Task: estimate the PBE+D3(BJ) result for hcp Cd.
Answer: D(E) averaged from about 0.2 eV below to about 0.2 eV above EF 0.242 states/eV per atom and Fermi velocity averaged over the Fermi surface 13.33 10⁵ m/s